triclinic NiU₃O₁₀ (P1̄)
functional: r2SCAN+U
bulk modulus: 109 GPa

cubic Mn₁₂Fe₁₇ (I4̄3m)
functional: r2SCAN meta-GGA
bulk modulus: 115 GPa

cubic Y₄Fe₇Ge₆ (Im3̄m)
functional: r2SCAN meta-GGA
bulk modulus: 94 GPa

orthorhombic Sr₃Ag₄Sb₄ (Immm)
functional: r2SCAN+rVV10
bulk modulus: 57 GPa

orthorhombic PdPtB (Pmn2₁)
functional: r2SCAN meta-GGA
bulk modulus: 204 GPa

rhombohedral Mg₂Pd₄InSn (R3̄m)
functional: r2SCAN meta-GGA
bulk modulus: 124 GPa

triclinic Pb₆B₁₀O₂₁ (P1̄)
functional: r2SCAN meta-GGA
bulk modulus: 43 GPa

tetragonal La₄Sb₂Te (I4̄2d)
functional: r2SCAN+rVV10
bulk modulus: 61 GPa

YRu2SiP (I4mm)
functional: r2SCAN meta-GGA
bulk modulus: 172 GPa

CuNb2Se4 (P3m1)
functional: r2SCAN+rVV10
bulk modulus: 61 GPa

KNdTe4 (P4/nbm)
functional: r2SCAN+rVV10
bulk modulus: 30 GPa

BaPd4SbAs2 (P4/mmm)
functional: r2SCAN meta-GGA
bulk modulus: 92 GPa

orthorhombic ScNbPt₂Sn₂ (Pmn2₁)
functional: r2SCAN meta-GGA
bulk modulus: 144 GPa

tetragonal K₃O(NO₂) (I4cm)
functional: r2SCAN meta-GGA
bulk modulus: 25 GPa

cubic Bi₅Se₈ (F4̄3m)
functional: r2SCAN+rVV10
bulk modulus: 31 GPa

V6AuAl (Pm-3)
functional: r2SCAN meta-GGA
bulk modulus: 141 GPa

orthorhombic Ta₂VB₄ (Immm)
functional: r2SCAN meta-GGA
bulk modulus: 295 GPa

YRh2GeSi (I4mm)
functional: r2SCAN meta-GGA
bulk modulus: 154 GPa

monoclinic La₄Al (C2/m)
functional: r2SCAN meta-GGA
bulk modulus: 28 GPa

orthorhombic Mo₂RhB₂ (Immm)
functional: r2SCAN meta-GGA
bulk modulus: 310 GPa

tetragonal Ta₄Fe₅Zn (P4/mmm)
functional: r2SCAN meta-GGA
bulk modulus: 191 GPa

orthorhombic UIrGe₂ (Immm)
functional: r2SCAN meta-GGA
bulk modulus: 134 GPa

tetragonal Cu₄HfTe₄ (I4̄2m)
functional: r2SCAN+rVV10
bulk modulus: 60 GPa

tetragonal Sc₅Co₄Zn (P4/mmm)
functional: r2SCAN meta-GGA
bulk modulus: 94 GPa